Computed values

## Ge₂RhVTe₆ (R3)
DFT (LDA) results
calculated band gap E_g: 0.00 eV

## AlBP₂ (P-4m2)
DFT-HSE06 results
remark: doubtful: the pseudopotential, basis or grid may have caused an error
calculated band gap E_g: 1.53 eV